Crystal & Case & Functional & Remark & Hf 4f7/2 core-level binding energy (CLBE, from the surface's pre-adsorption vacuum level, aligned to one measured peak) [eV] \\
\hline
amorphous HfO2 with 6.7 F per nm² & surface Hf atom (bonded to 3 O and 3 F, and to N of the adsorbate; 2.7 Å below the adsorbate-free surface's top heavy atom) beside intact adsorbed NH3, coverage 0.84 per nm² & HSE06 ΔSCF on r2SCAN+rVV10 geometries & its lab check passed, but had no case like this; one small patch, and a learned potential made the glass; the surface is metastable, as it has a lower form; its calibration, in a metal, may not carry over; a bond of the surface opens; less sure for a transition metal in a compound & 22.52 \\